Simulation summary

Compound, Symmetry, Case, Functional, Remark, ΔEf [eV]
Al₂GaP₃, C222, "V_Ga× center, 24-atom cell, μi = μi(pure element)", SCAN, doubtful: it includes the strain energy of another functional's geometry, 4.7
CCrMoN, P6̄m2, "C_N× center, 32-atom cell, μi = μi(pure element)", DFT (PBEsol), -, 1.0
ordered Hf₀.₅Zr₀.₅O₂, P4̄m2, "V_Hf× center, 24-atom cell, μi = μi(pure element)", AM05, doubtful: it includes the strain energy of another functional's geometry, 16.7
In5GaP6, P-4m2, "neutral In vacancy (site 3 of 3), 24-atom cell, from the pure elements", DFT-LDA, -, 4.3
HfNTi, Pmn2₁, "V_Hf× center, 24-atom cell, μi = μi(pure element)", DFT (PBE), -, 3.5
Al₄As₂PSb, Pmm2, "V_Sb× center, 32-atom cell, μi = μi(pure element)", DFT (PBE), doubtful: it includes the strain energy of another functional's geometry, 2.6
Te₄TiZn, P2/m, "V_Zn× center, 24-atom cell, μi = μi(pure element)", DFT (r2SCAN), doubtful: it includes the strain energy of another functional's geometry, 0.8
Be₄HfSi₄Ti₃, P2/m, "Cᵢ× center, 24-atom cell, μi = μi(pure element)", DFT (PBEsol), -, 1.6
ordered ZnS₀.₅Se₀.₅, P4̄m2, "V_Zn× center, 32-atom cell, μi = μi(pure element)", DFT (PBEsol), -, 3.5
AlO₄P, I4̄, "Cuᵢ× center, -1.5% biaxial (001) strain, 48-atom supercell, elemental reference states", MACE-MPA-0 (machine-learned potential), -, 2.1
AsFeSb, Pmn2₁, "V_Fe× center, 24-atom cell, μi = μi(pure element)", DFT (PBE), -, 1.5
MoS₃SeW, P3m1, "V_Se× center, 24-atom cell, μi = μi(pure element)", PBE+D3(BJ), -, 2.8
B₄ReRu, P6̄m2, "V_Ru× center, 24-atom cell, μi = μi(pure element)", r²SCAN+rVV10, doubtful: it includes the strain energy of another functional's geometry, 4.2
InGaZnO4, R3m, "neutral Li interstitial, 28-atom cell, from the pure elements", DFT (PBEsol), -, -0.1
ordered Al₀.₅Ga₀.₅H₃, Imma, "V_H× center (next to 2 Ga), 32-atom cell, μi = μi(pure element)", r²SCAN+rVV10, doubtful: it includes the strain energy of another functional's geometry, 0.9
MoS₄Zr, P6̄m2, "Mo_Zr× center, 24-atom cell, μi = μi(pure element)", LAK, doubtful: it includes the strain energy of another functional's geometry, 1.8